First-principles data

At the HSE06 at r2SCAN's lattice level, the gallium–carbon complex (Ga_Si–C_i) in Si (defect charge 0, point group C2v) shows an average C–Si bond length (2 bonds of the defect C, 64-site supercell, single k-point) of 1.815 Å.